DFT results

| compound | space group | functional | G [GPa] | Young's modulus E [GPa] |
|---|---|---|---|---|
| SrCu₄F₁₂ | C2/m | r²SCAN+U | 40 | 90 |
| Ti₄NbTe₈ | C2/m | r²SCAN | 29 | 72 |
| Cu₃Pb | P6₃/mmc | r²SCAN | 25 | 68 |
| Al₄SiC₄ | Pnma | r²SCAN | 135 | 324 |
| BaCu₂Sb₂ | P4/nmm | r²SCAN | 31 | 79 |
| La₃MgN | Pm3̄m | r²SCAN+rVV10 | 36 | 90 |
| LaRhBi₂ | P4/nmm | r²SCAN+rVV10 | 34 | 87 |
| Ag₂HgSiSe₄ | I4̄2m | r²SCAN | 14 | 38 |